First-principles data

compound	method	result	measured
hcp lutetium	r²SCAN	a-axis length 3.487 angstrom; c 5.628 angstrom	a = 3.505, c = 5.549 Å (hcp, 297 K)
cubic vacancy-ordered double perovskite rubidium hexaiodotellurate	LAK	a-axis length 11.822 angstrom	-